Computed values

| crystal | space group | system | functional | remark | result |
|---|---|---|---|---|---|
| LaCuAuSn2 | #119 | - | HSE06 hybrid DFT | - | calculated band gap Eg 0.0 eV |
| Cd4SnO5 | #160 | under 8 GPa | PET-OMat-S (machine-learned potential) | - | atomic volume 16 Å³ per atom |
| Pt4NiCu5 | #123 | - | OFR2 | doubtful: it includes the strain energy of another functional's geometry | ΔHf -0.1 eV atom⁻¹ |
| layered perovskite strontium orthotitanate | - | sheared by +4.5% between the [110] and [001] axes | DSH | - | calculated smallest direct gap 4.902 eV |